- cubic barium scandium zirconium oxide Ba2ScZrO6 in Fm-3m, #225: DFT-HSE06 electronic density of states near the Fermi level (within about 0.2 eV) 0.512 states/eV per atom
- monoclinic vanadium boride VB3 in C2/m, #12: DFT-HSE06 electronic density of states near the Fermi level (within about 0.2 eV) 0.137 states/eV per atom
- cubic Au-Cu-In compound AuCu4In in F-43m, #216: r2SCAN+SOC electronic density of states near the Fermi level (within about 0.2 eV) 0.366 states/eV per atom
- trigonal hafnium tantalum gallium carbide HfTaGaC in P-3m1, #164, +1% biaxial strain in the (11-20) plane: rev-vdW-DF2 electronic density of states near the Fermi level (within about 0.2 eV) 0.288 states/eV per atom
- tetragonal Ag-Cu-Al compound AgCuAl6 in P4/mmm, #123: DFT-r2SCAN electronic density of states near the Fermi level (within about 0.2 eV) 0.348 states/eV per atom
- kotulskite (PdTe) in P63/mmc: WC electronic density of states near the Fermi level (within about 0.2 eV) 0.524 states/eV per atom, Fermi velocity averaged over the Fermi surface 5.736 10⁵ m/s
- tetragonal Sr-Zr-Cu compound SrZrCu2 in P4/mmm, #123: DFT-r2SCAN electronic density of states near the Fermi level (within about 0.2 eV) 0.827 states/eV per atom, Fermi velocity averaged over the Fermi surface 3.422 10⁵ m/s, Drude plasma energy ħω_p averaged over directions 4.040 eV, in-plane Drude plasma frequency 4.621 eV, ħω_p,c 2.503 eV, orientationally averaged ρλ figure of merit 13.52 10⁻¹⁶ Ω m²
- trigonal In3NAs2 in P3m1, #156: SCAN electronic density of states near the Fermi level (within about 0.2 eV) 0.112 states/eV per atom
- L21 Co2MnGa, +3% uniaxial strain along [111]: DFT-HSE06 electronic density of states near the Fermi level (within about 0.2 eV) 0.257 states/eV per atom, spin polarisation near the Fermi level -2.59 %, largest atomic spin magnetic moment 4.034 Bohr magnetons; vs measured: unstrained Co2MnGa (L21, Fm-3m): ordered moment = 3 μB (for Mn)
- PtGe2 in Fm-3m, on the lattice of PtSn2: rMS-RPBEl electronic density of states near the Fermi level (within about 0.2 eV) 0.514 states/eV per atom, Fermi velocity averaged over the Fermi surface 7.279 10⁵ m/s
- tetragonal Ir-Cu-Al compound Ir2CuAl in P4mm, #99: HSE03 electronic density of states near the Fermi level (within about 0.2 eV) 0.576 states/eV per atom, Fermi velocity averaged over the Fermi surface 4.234 10⁵ m/s
- tetragonal Nb-In compound Nb3In in P4/mmm, #123: DFT-r2SCAN electronic density of states near the Fermi level (within about 0.2 eV) 0.602 states/eV per atom, Drude plasma energy ħω_p averaged over directions 3.873 eV, in-plane Drude plasma frequency 4.198 eV, orientationally averaged ρλ figure of merit 15.58 10⁻¹⁶ Ω m², in-plane ρ_0 × λ (⊥ c) 13.75 10⁻¹⁶ Ω m², c-axis resistivity–mean free path product 21.25 10⁻¹⁶ Ω m²